Simulation summary

CaLaGaAl in F-43m, #216 by r²SCAN -> electrons per atom (filled shells, La 5d) 2.4, band centre from the Fermi level (filled shells, La 5d) -2.13 eV, electrons per atom (filled shells, La 4f) 0.2, band centre from the Fermi level (filled shells, La 4f) -0.85 eV, electrons per atom (filled shells, Ga 4s) 1.4, band centre from the Fermi level (filled shells, Ga 4s) -5.95 eV
LaMgAuIn in F-43m, #216 by r²SCAN -> electrons per atom (filled shells, La 5d) 2.7, band centre from the Fermi level (filled shells, La 5d) -2.50 eV, electrons per atom (filled shells, La 4f) 0.2, band centre from the Fermi level (filled shells, La 4f) -1.90 eV, electrons per atom (filled shells, Au 5d) 9.6, band centre from the Fermi level (filled shells, Au 5d) -4.59 eV
Ba8RhAu2Sb in P2/m by r²SCAN -> electrons per atom (filled shells, Ba 5p) 6.0, band centre from the Fermi level (filled shells, Ba 5p) -14.38 eV, electrons per atom (filled shells, Rh 4d) 9.1, band centre from the Fermi level (filled shells, Rh 4d) -1.80 eV, electrons per atom (filled shells, Au 5d) 9.9, band centre from the Fermi level (filled shells, Au 5d) -4.70 eV
LaPd2Ge3 in I4/mmm, #139 by r²SCAN -> electrons per atom (filled shells, Ge 4s) 1.4, band centre from the Fermi level (filled shells, Ge 4s) -8.73 eV, electrons per atom (filled shells, Ge 4p) 2.7, band centre from the Fermi level (filled shells, Ge 4p) -3.17 eV